Computed values

formula & functional & remark & result \\
\hline
tetragonal LiOH(001)/orthorhombic Sr₃SiO(010) interface & r2SCAN+rVV10 & - & work of separation 0.657 J/m²; shortest distance across 1.61 Å; interface dipole -1.60 eV \\
cubic CaF₂(111)/trigonal Ho₂O₂Se(0001) interface & r2SCAN+rVV10 & - & work of separation 1.67 J/m²; shortest distance across 2.26 Å; interface dipole -0.117 eV \\
orthorhombic MgGeN₂(100)/tetragonal AgTaF₆(102) interface & r2SCAN+rVV10 & - & work of separation 1.37 J/m²; shortest distance across 1.96 Å; interface dipole -2.00 eV \\
Fm-3m PbS(100) on F-43m CdS(100) & r2SCAN+rVV10 & - & work of separation 0.645 J/m²; shortest distance across 2.64 Å; interface dipole -0.385 eV \\
bilayer of PdS₂ & r2SCAN+rVV10 & this method failed a lab check: work of separation & work of separation 0.407 J/m² \\
hexagonal ZnS(101̄0) [4H polytype]/monoclinic AlNbO₄(001) interface & r2SCAN+rVV10 & - & work of separation 0.554 J/m²; shortest distance across 2.05 Å; interface dipole 0.655 eV \\
rhombohedral Fe₂O₃(0001)/cubic Na₂Te(111) interface & r2SCAN+rVV10 & - & work of separation 1.59 J/m²; shortest distance across 2.34 Å; interface dipole 1.93 eV \\
cubic Si(110)/rhombohedral Y₆WO₁₂(011̄2) interface, lattice match 2 & r2SCAN+rVV10 & - & work of separation 1.75 J/m²; shortest distance across 1.70 Å; interface dipole 2.80 eV \\